Calculations on interstitial boron (B_i) diffusion in IGZO (InGaZnO4) (ordered crystalline, q = +3) with DFT (r2SCAN) (remark: this method missed its lab check) yield a migration barrier along [0 1 0] of 1.33 eV. Calculations on interstitial H in Ruddlesden-Popper Sr2TiO4 [I4/mmm] (in the growth that favours it most) with r²SCAN with HSE06 band edges (remark: further charges may be stable) yield a formation energy at the VBM for charge state +1 of -1.65 eV and a formation energy at the VBM for charge state -1 of 5.18 eV. Calculations on lithium substituting for zinc in wurtzite zinc oxide [P63mc, No. 186] with hybrid DFT (HSE06) (remark: a level of Li_Zn(0) may be missing; Li_Zn probably holds its hole too weakly here) yield an E(0/-1) - E_VBM of 0.13 eV and an E_CBM - E(0/-1) of 2.40 eV. Experimentally, ZnO (P63mc) has a defect level above the valence band of 800 meV, or 0.8 eV (for Li, deep acceptor, Li on Zn site) and a defect level above the valence band of 300 meV, or 0.3 eV (for Li, acceptor, Li on Zn site, approximate). With DFT (r2SCAN), we obtain for Dy1 Ni1 P1(10-14) surface [P63/mmc, No. 194] (NiP termination above 2 Dy) a tensile surface stress τ averaged over in-plane directions of 0.6 N/m. With DFT (r2SCAN), we obtain for epsilon-ditungsten carbide(0001) surface (half a plane of C termination above 3 W) a surface formation energy of 3.05 J/m2. With DFT (r2SCAN), we obtain for Cu1 Ge1 S7 Y3(10-10) surface [P63, No. 173] (S termination above S and Y) a calculated band gap energy at the crystal face of 2.13 eV. Calculations on Ca1 Ga1 Ir1 Sr1 [R3m, No. 160] with r²SCAN+rVV10 yield a cell volume per atom of 30.2 A^3/atom. Calculations on magnesium substituting for yttrium in O1 P1 Y1 Zn1 [R-3m, No. 166] with hybrid DFT (HSE06) yield an E(0/-1) - E_VBM of 0.02 eV and an E_CBM - E(0/-1) of 2.02 eV.